Computed values

* tetragonal GdPt2GeSi (space group P4/nmm): PBE+U lattice constant a 4.273 angstrom, lattice parameter c 10.07 angstrom
* Hf3VS8 (space group P2/m): PBE+D3(BJ) lattice constant a 6.110 angstrom, cell parameter along the b axis 3.521 angstrom, lattice parameter c 11.37 angstrom, mass per unit volume 5.723 g/cm^3, average nearest-neighbor distance 2.481 angstrom, interaxial angle β in the conventional cell 90.08 degrees